monoclinic SnAl2Ga2O8 (#12) / vdW-DF2 / hole mass (harmonic mean over directions): 3.056 m_e
wurtzite AlAs (#186), fixed GaAs cell / DFT (LDA) / elastic constant C33: 157.1 GPa / elastic constant C44: 33.81 GPa / Poisson's ratio (Hill average): 0.269 / longitudinal speed of sound in a polycrystal: 5.877 km/s / transverse speed of sound in a polycrystal: 3.304 km/s / elastic Debye temperature: 389.5 K [measured: unstrained AlAs (F-43m): Poisson's ratio 0.27, longitudinal speed of sound 5.7 km/s (approximate, derived from GaAs/AlAs superlattice line frequencies with elastic model, along growth axis, Raman folded acoustic phonons), Debye temperature 416 K (single crystal)]
high-temperature clinoenstatite (MgSiO3), (001) in-plane biaxial strain of +1.5%, no out-of-plane cell relaxation / DFT-PBE / mean electron effective mass: 0.43 electron masses
orthorhombic Cu2AgCo (#25), -0.8% strain applied along the [001] axis / DFT-PBEsol / density of states within about 0.2 eV of the Fermi level: 0.893 states/eV per atom / mean Fermi velocity: 2.923 10⁵ m/s / spin polarisation near the Fermi level: -62.34 % / largest spin moment on one atom: 1.603 μB / energy relative to the unstrained cell: 0.566 meV/atom
rhombohedral GaScMgO4 (#160), +4.5% strain applied along the [0001] axis / DFT (LDA) / mean electron effective mass: 0.39 electron masses
rhombohedral Ge2SSe (#166) / DFT (LDA) / bulk modulus: 72 GPa
monoclinic Mn2Cd2SeTe3 (#8), (001) in-plane biaxial strain of +4.5%, no out-of-plane cell relaxation / DFT-PBEsol / largest spin moment on one atom: 4.216 μB / mean in-plane stress, positive in tension: 3.730 GPa
MgCu2SnSe4 (C2/m) / DFT-PBE / formation energy: -0.41 eV per atom